Computed values

[r²SCAN+D3(BJ)] α-SnO (P4/nmm, #129), nanosheet, 4L: electron affinity = 3.94 eV [expt.: SnO (P4/nmm): electron affinity 3.8 eV (printed film about 4 nm thick, UPS)]
[r²SCAN] (010)-oriented Na2AgIn3S6 surface (C2/m, #12), slab thickness = 11.3 Å: electron affinity = 3.24 eV
[PBE+D3(BJ)] (0001)-oriented ordered Sn0.5Ge0.5 surface (R-3m, #166), 7.1-Å-thick slab passivated with hydrogen: electron affinity = 4.45 eV
[PBE+D3(BJ)] (11-20)-oriented ordered Cd0.6Hg0.4S0.6Se0.4 surface (R3m, #160), slab thickness = 4.3 Å: electron affinity = 3.83 eV
[GGA-PBEsol] TiO2(B) (C2/m, #12), (001) face, slab thickness = 18.8 Å: electron affinity = 4.44 eV [expt.: TiO2 (phase not stated): electron affinity 4.2 eV (approximate, solar cell photoanode)]
[r²SCAN] MgGeP2 (I-42d), (110) surface, 4.1 Å film: electron affinity = 4.25 eV
[DFT-LDA] SnSi3C4 (P3m1), (11-20) surface, 8.1 Å film: electron affinity = 4.90 eV
[GGA-PBEsol] (010)-oriented monoclinic ZrO2 surface, slab thickness = 10.4 Å: electron affinity = 1.51 eV [expt.: ZrO2 (phase not stated): electron affinity 2.07 eV]
[GGA-PBEsol] (11-20)-oriented ordered Cs0.5Rb0.5Cl0.5I0.5 surface (R3m, #160), slab thickness = 10.2 Å: electron affinity = 1.65 eV
[DFT-LDA] (110)-oriented rock-salt MgO surface, slab thickness = 10.4 Å: electron affinity = 2.96 eV [expt.: MgO (rocksalt, Fm-3m): electron affinity 0.85 eV (300 K)]
[GGA-PBE] (001)-oriented rock-salt ScN surface (Fm-3m, #225), slab thickness = 6.7 Å: electron affinity = 3.37 eV
[GGA-PBE] Mg2CdZnO4 (Amm2), (010) surface, 16.0 Å film: electron affinity = 4.62 eV